DFT results

ωB97M-V/SMD//B3LYP-D4 run on third transition state in the aqueous cleavage of the B-N bond of B(NH2)2-NHB(NH2)2 (a cluster model of boron nitride) by water (helped by H3PO4), 3 further explicit waters, etchant at 1 mol/L, associative path; at this point: H transfer finished: Wiberg bond order between the central B and the leaving N = 0.80, q_IAO(central B) = 0.79 e, IAO partial charge of the leaving nitrogen atom = -0.80 e
ωB97M-V/SMD//B3LYP-D4 run on second transition state in the aqueous cleavage of the B-N bond of B(NH2)2-NHB(NH2)2 (a cluster model of boron nitride) by F⁻, 3 further explicit waters, etchant at 1 mol/L, associative path; at this point: H transfer finished: Wiberg bond order between the central B and the leaving N = 0.70, q_IAO(central B) = 0.82 e, IAO partial charge of the leaving nitrogen atom = -0.80 e